## AlZn2AgLa4 in C2/m, #12, chemically ordered, R-3m
DFT (PBEsol) results
volume: 25.8 Å³/atom

## LaK2SbTe3S in Pm, #6
DFT (r2SCAN) results
mean distance from the K site to its first shell of neighbours: 3.462 Å

## MgSn2HgSe4 in Imma, Imma order with 46% unlike pairs
DFT (PBEsol) results
formation energy: -0.53 eV/atom

## NbZrSr2O6 in Fm-3m, #225
MACE-MPA-0 (machine-learned potential) results
formation energy: -3.12 eV/atom